We ran harmonic transition-state theory on RPBE//rev-vdW-DF2 on the reaction Si(CH3)2(OC(CF3)(CHC(CF3)(O)))* → hfac* + Si(CH3)2* on Ru(0001) (hfac: hexafluoroacetylacetonate) and found that its log10 k_fwd (s⁻¹) at 200 °C is 9.5, its log10 k_fwd (s⁻¹) at 300 °C is 10.2, its log10 k_fwd (s⁻¹) at 400 °C is 10.7 and its lg(k_rev/s⁻¹) at 300 °C, site-normalised, unit coverages is 8.1. We ran harmonic transition-state theory on RPBE//rev-vdW-DF2 on the surface step Al(Me-amd)(CH₃)* → Al(CH₃)* + Me-amd* on the Al/Co-terminated CoAl(110) surface (Me-amd: N,N'-dimethylacetamidinate) and found that its log10 k_fwd (s⁻¹) at 200 °C is 8.1, its log10 k_fwd (s⁻¹) at 300 °C is 8.7, its log10 k_fwd (s⁻¹) at 400 °C is 9.1 and its lg(k_rev/s⁻¹) at 300 °C, site-normalised, unit coverages is 6.8. When the reaction HCl* → Cl* + H* on Ir(111) precovered with 5.8 CO per nm² (1.03 nm² cell) is calculated with harmonic transition-state theory on optB88-vdW//rev-vdW-DF2 (remark: the same calculation in rev-vdW-DF2 missed its lab check on clean surfaces' barriers), the log10 k_fwd (s⁻¹) at 200 °C is 10.9, the log10 k_fwd (s⁻¹) at 300 °C is 11.0, the log10 k_fwd (s⁻¹) at 400 °C is 11.0 and the lg(k_rev/s⁻¹) at 300 °C, site-normalised, unit coverages is 5.1. We ran harmonic transition-state theory on optB88-vdW//rev-vdW-DF2 on the cyclo[C(CH₂CH₃)(SiI₂)CHCHCHCH](a) → cyclo[C(CH₂CH₃)(SiI)CHCHCHCH](a) + I(a) step on a NiSi₂(111) slab with Si termination (remark: the same calculation in rev-vdW-DF2 missed its lab check on barriers) and found that its log10 k_fwd (s⁻¹) at 200 °C is 8.1, its log10 k_fwd (s⁻¹) at 300 °C is 8.9, its log10 k_fwd (s⁻¹) at 400 °C is 9.5 and its lg(k_rev/s⁻¹) at 300 °C, site-normalised, unit coverages is 3.5. We ran harmonic transition-state theory on RPBE//rev-vdW-DF2 on cleavage of fluorine from surface-bound TiF₃, with TiF₂ and F both staying adsorbed, on Al₃Ti(110) terminated by aluminum and found that its log10 k_fwd (s⁻¹) at 200 °C is 7.1, its log10 k_fwd (s⁻¹) at 300 °C is 8.1, its log10 k_fwd (s⁻¹) at 400 °C is 8.9 and its lg(k_rev/s⁻¹) at 300 °C, site-normalised, unit coverages is 11.2. We ran harmonic transition-state theory on optB88-vdW//rev-vdW-DF2 on SiHOH* dissociation into OH* and SiH* on Mo(321) (remark: the same calculation in rev-vdW-DF2 missed its lab check on barriers; further bonds break past the saddle) and found that its log10 k_fwd (s⁻¹) at 200 °C is 10.2, its log10 k_fwd (s⁻¹) at 300 °C is 10.6, its log10 k_fwd (s⁻¹) at 400 °C is 10.8 and its lg(k_rev/s⁻¹) at 300 °C, site-normalised, unit coverages is 3.9. When the reaction Ni(tmeda)Cl2* + AlCl2* → Ni(tmeda)Cl* + AlCl3* on Al/Ni-terminated NiAl(110) (tmeda: tetramethylethylenediamine) is calculated with harmonic transition-state theory on rev-vdW-DF2 (remark: this method missed its lab check on barriers; the saddle is only one stage's, and another may be higher; a lower minimum lies just before the saddle; DFT didn't follow the whole path), the log10 k_fwd (s⁻¹ per site, unit coverages) at 200 °C is 9.6, the log10 k_fwd (s⁻¹ per site, unit coverages) at 300 °C is 10.1 and the log10 k_fwd (s⁻¹ per site, unit coverages) at 400 °C is 10.4. We ran harmonic transition-state theory on rev-vdW-DF2 on the elementary step CCHCHCCHC* → CHCCHCHC* + C* over Rh(111) in the presence of 3.0 preadsorbed I* per nm² (1.01 nm² cell) (remark: this method missed its lab check on clean surfaces' barriers) and found that its log10 k_fwd (s⁻¹) at 200 °C is -1.1, its log10 k_fwd (s⁻¹) at 300 °C is 1.4, its log10 k_fwd (s⁻¹) at 400 °C is 3.1 and its lg(k_rev/s⁻¹) at 300 °C, site-normalised, unit coverages is 0.9. We ran harmonic transition-state theory on RPBE//rev-vdW-DF2 on the reaction RhCp(CO)* → Rh(CO)* + (Cp)* on Si-terminated MnP-type RhSi(011) (axes b < a < c) (remark: a much lower path may exist; DFT didn't follow the whole path) and found that its log10 k_fwd (s⁻¹) at 200 °C is -5.0, its log10 k_fwd (s⁻¹) at 300 °C is -2.2, its log10 k_fwd (s⁻¹) at 400 °C is -0.2 and its lg(k_rev/s⁻¹) at 300 °C, site-normalised, unit coverages is 0.9. We ran harmonic transition-state theory on optB88-vdW//rev-vdW-DF2 on the reaction CH3CH(CH3)NCHC* → CH3C(CH3)NCHC* + H* on Si-terminated CoSi2(111) (remark: the same calculation in rev-vdW-DF2 missed its lab check on barriers) and found that its log10 k_fwd (s⁻¹) at 200 °C is 0.4, its log10 k_fwd (s⁻¹) at 300 °C is 2.6, its log10 k_fwd (s⁻¹) at 400 °C is 4.1 and its lg(k_rev/s⁻¹) at 300 °C, site-normalised, unit coverages is 5.0. When cleavage of chlorine from surface-bound SiHCl₂, with SiHCl and Cl both staying adsorbed, on Mo₅Si₃(110) terminated by silicon is calculated with harmonic transition-state theory on r2SCAN+rVV10//rev-vdW-DF2 (remark: the same calculation in rev-vdW-DF2 missed its lab check on barriers), the log10 k_fwd (s⁻¹) at 200 °C is 2.7, the log10 k_fwd (s⁻¹) at 300 °C is 4.5, the log10 k_fwd (s⁻¹) at 400 °C is 5.7 and the lg(k_rev/s⁻¹) at 300 °C, site-normalised, unit coverages is 2.6. When the reaction Si3H8* → SiH3SiH2* + SiH3* on Si-terminated tetragonal MoSi2(112) precovered with 16.9 Si per nm² (1.24 nm² cell) is calculated with harmonic transition-state theory on r2SCAN+rVV10//rev-vdW-DF2 (remark: the same calculation in rev-vdW-DF2 missed its lab check on clean surfaces' barriers; the surface itself rearranges; the layer rearranges into a lower form than its reference; the layer has a lower arrangement that the search missed; counts from the reactant's rearranged layer), the log10 k_fwd (s⁻¹) at 200 °C is 5.0, the log10 k_fwd (s⁻¹) at 300 °C is 6.3, the log10 k_fwd (s⁻¹) at 400 °C is 7.2 and the lg(k_rev/s⁻¹) at 300 °C, site-normalised, unit coverages is -7.8. We ran harmonic transition-state theory on r2SCAN+rVV10//rev-vdW-DF2 on the surface reaction AlH(N(CH₃)₃)(ads) → AlH(ads) + N(CH₃)₃(ads) on Al₃Ta(110) with Al termination (remark: the same calculation in rev-vdW-DF2 missed its lab check on barriers) and found that its log10 k_fwd (s⁻¹) at 200 °C is 4.8, its log10 k_fwd (s⁻¹) at 300 °C is 6.3, its log10 k_fwd (s⁻¹) at 400 °C is 7.4 and its lg(k_rev/s⁻¹) at 300 °C, site-normalised, unit coverages is 8.3. When SiH₂F₂(a) → SiHF₂(a) + H(a) on the (110) face of CsCl-prototype RuSi terminated by both Ru and Si is calculated with harmonic transition-state theory on r2SCAN+rVV10//rev-vdW-DF2 (remark: the same calculation in rev-vdW-DF2 missed its lab check on barriers; it probably has a faster way to split), the log10 k_fwd (s⁻¹) at 200 °C is 9.0, the log10 k_fwd (s⁻¹) at 300 °C is 9.9, the log10 k_fwd (s⁻¹) at 400 °C is 10.4, the lg(k_rev/s⁻¹) at 300 °C, site-normalised, unit coverages is 10.0 and the base-10 logarithm of the reactive sticking coefficient at 300 °C is 0.0. When RuF₅(ad) + Al(N(CH₃)₂)3(ad) → RuF₄(ad) + Al(N(CH₃)₂)3F(ad) on RuAl(100) (Al-terminated) is calculated with harmonic transition-state theory on r2SCAN+rVV10//rev-vdW-DF2 (remark: the same calculation in rev-vdW-DF2 missed its lab check on barriers; the saddle has no imaginary mode on a rigid slab; further bonds break past the saddle), the log10 k_fwd (s⁻¹ per site, unit coverages) at 200 °C is 12.2, the log10 k_fwd (s⁻¹ per site, unit coverages) at 300 °C is 12.3, the log10 k_fwd (s⁻¹ per site, unit coverages) at 400 °C is 12.4 and the lg(k_rev/s⁻¹) at 300 °C, site-normalised, unit coverages is -5.2. When the reaction SiIN(CH3)2* → SiN(CH3)2* + I* on Si-terminated C49-TiSi2(021) (axes a < c < b) is calculated with harmonic transition-state theory on r2SCAN+rVV10//rev-vdW-DF2 (remark: the same calculation in rev-vdW-DF2 missed its lab check on barriers), the log10 k_fwd (s⁻¹) at 200 °C is 11.0, the log10 k_fwd (s⁻¹) at 300 °C is 11.6, the log10 k_fwd (s⁻¹) at 400 °C is 12.0 and the lg(k_rev/s⁻¹) at 300 °C, site-normalised, unit coverages is 3.8. We ran harmonic transition-state theory on optB88-vdW//rev-vdW-DF2 on the fragmentation of adsorbed W(CO)₂ into W(CO) and CO adspecies on Si-terminated t-WSi₂(112) (remark: the same calculation in rev-vdW-DF2 missed its lab check on barriers) and found that its log10 k_fwd (s⁻¹) at 200 °C is -2.5, its log10 k_fwd (s⁻¹) at 300 °C is 0.0, its log10 k_fwd (s⁻¹) at 400 °C is 1.8 and its lg(k_rev/s⁻¹) at 300 °C, site-normalised, unit coverages is 11.9. We ran harmonic transition-state theory on rev-vdW-DF2 on CH₃C(CH₃)NC(CH₃)(O)O* dissociation into CH₃C(CH₃)N* and CH₃C(O)O* on Cu(111) (remark: this method missed its lab check on barriers) and found that its log10 k_fwd (s⁻¹) at 200 °C is 10.3, its log10 k_fwd (s⁻¹) at 300 °C is 10.7, its log10 k_fwd (s⁻¹) at 400 °C is 11.0 and its lg(k_rev/s⁻¹) at 300 °C, site-normalised, unit coverages is -3.0. We ran harmonic transition-state theory on r2SCAN+rVV10//rev-vdW-DF2 on the elementary step AlH₂Cl* + * → AlH₂* + Cl* on θ-CuAl₂(001) with Al termination (remark: the same calculation in rev-vdW-DF2 missed its lab check on barriers) and found that its log10 k_fwd (s⁻¹) at 200 °C is 7.9, its log10 k_fwd (s⁻¹) at 300 °C is 8.7, its log10 k_fwd (s⁻¹) at 400 °C is 9.4, its lg(k_rev/s⁻¹) at 300 °C, site-normalised, unit coverages is 10.1 and its base-10 logarithm of the reactive sticking coefficient at 300 °C is 0.0. We ran harmonic transition-state theory on r2SCAN+rVV10//rev-vdW-DF2 on the reaction Ni(PF3)2* → Ni(PF3)* + PF3* on Ni/Si-terminated NiSi(111) (remark: the same calculation in rev-vdW-DF2 missed its lab check on barriers) and found that its log10 k_fwd (s⁻¹) at 200 °C is 6.5, its log10 k_fwd (s⁻¹) at 300 °C is 7.6, its log10 k_fwd (s⁻¹) at 400 °C is 8.4 and its lg(k_rev/s⁻¹) at 300 °C, site-normalised, unit coverages is 3.5.